| Crystal | Space group | Theory | Remark | Result | observed |
|---|---|---|---|---|---|
| Ge1 La6 Te5 | C2/m, monoclinic | r²SCAN+rVV10 | - | PDOS(E_F) of lanthanum 5d orbitals per eV per atom of La 0.78; PDOS(E_F) of lanthanum 4f orbitals per eV per atom of La 0.14; PDOS(E_F) of germanium 4s orbitals per eV per atom of Ge 0.002; PDOS(E_F) of germanium 4p orbitals per eV per atom of Ge 0.097; PDOS(E_F) of tellurium 5s orbitals per eV per atom of Te 0.003; PDOS(E_F) of tellurium 5p orbitals per eV per atom of Te 0.064 | - |
| Pt2 Sc3 Zn1 | P-3m1, trigonal | r2SCAN meta-GGA | - | modulus of elasticity in shear 44.6 GPa; Young's modulus (Y) 120 GPa; Poisson's ratio σ 0.34; D_calc 9.14 g cm⁻³; bulk modulus under hydrostatic loading 125 GPa; universal elastic anisotropy (A_U) 0.51 | - |
| I4 O3 Pr4 | Pmm2, orthorhombic | HSE06 hybrid DFT | 4f levels left out | theoretical VBM–CBM gap 1.27 eV | - |
| Br6 Hg1 Np2 | P-31m, trigonal | r²SCAN+rVV10 | - | Np spin moment magnitude (with SOC) 3.60 Bohr magnetons | - |
| Cs2KU2Si4O14 | P2/m | r²SCAN+U | - | d_NN(Si–O) 1.61 Å; d_NN(U–O) 2.01 Å; d_NN(K–O) 2.88 Å; d_NN(Cs–O) 3.26 Å | - |
| Ag1 K1 S1 | Pnma, orthorhombic | HSE06 hybrid DFT | - | theoretical VBM–CBM gap 3.24 eV | - |
| LaAg3Sn2 | C2/m | r2SCAN meta-GGA | - | volume-normalized absorption cross section of a small nanosphere in water (400–700 nm) 15 μm²/μm³; volume-normalized absorption cross section of a small nanosphere in water (700–1350 nm) 4.9 μm²/μm³ | - |
| Co2 La2 Mg1 | Immm, orthorhombic | r2SCAN meta-GGA | - | volume per atom 22.9 Å3/atom | - |
| URh2Ge2 | I4/mmm | r2SCAN meta-GGA | - | DOS(E_F) 0.71 per eV per atom | - |
| AlVO4-type AlPO4 | - | r2SCAN meta-GGA | - | theoretical VBM–CBM gap 6.53 eV | AlPO4 (phase not stated): optical gap = 8.1 eV |
| As1 Bi1 O4 | Cmcm, orthorhombic | r2SCAN meta-GGA | - | d_NN(As–O) 1.68 Å; d_NN(Bi–O) 2.35 Å | - |
| H8 N2 O8 S2 | P21/c, monoclinic | r²SCAN+rVV10 | - | theoretical VBM–CBM gap 4.59 eV | - |
| Se5 Si2 Sr2 | P21/c, monoclinic | HSE06 hybrid DFT | - | theoretical E_g^dir 3.01 eV; theoretical energy gap including spin-orbit interaction 2.83 eV | - |
| MnPd2F8 | C2/c | r²SCAN+U | - | elastic stiffness C11 92.6 GPa; elastic stiffness C12 20.4 GPa; elastic stiffness C13 43.6 GPa; elastic stiffness C22 19.0 GPa; elastic stiffness C23 10.8 GPa; elastic stiffness C33 114 GPa | - |
| Rh5 Ta4 | I4/mmm, tetragonal | r2SCAN meta-GGA | elastically unstable | D_calc 14.8 g cm⁻³ | - |
| Cu2Au6Al | Fmmm | r2SCAN meta-GGA | - | lightness (L*) 84; a* 9; CIE b* 12; CIE 1976 a,b chroma 15 | - |